| Formula | Symmetry | System | Theory | Remark | Isotropic ¹¹⁹Sn hyperfine coupling a [MHz] | Axial ¹¹⁹Sn hyperfine coupling b (A∥ = a + 2b) [MHz] |
|---|---|---|---|---|---|---|
| rutile SnO$_2$ | P4$_2$/mnm, no. 136 | Si$_{\mathrm{Sn}}$, charge +1, spin 1/2, about C2v symmetry, nucleus: Sn with 6 O at 2.06 to 2.11 Å, 4.85 Å from the atom with the most spin | DD-PBE0 on HSE06 geometries | the isotropic part lacks core polarization | 8.03 | 0.36 |